Calculated properties

Task: estimate the r²SCAN result for a near-interface O vacancy complexed with 2 F atoms at o-Hf<sub>0.5</sub>Zr<sub>0.5</sub>O<sub>2</sub>(100)/a-SiO<sub>2</sub> (5.7 Å into the amorphous SiO2 from interface 1) (remark: one site in one model; shallow levels aren't counted).
Answer: stable charge across the gap of orthorhombic Hf0.5Zr0.5O2 0.00 e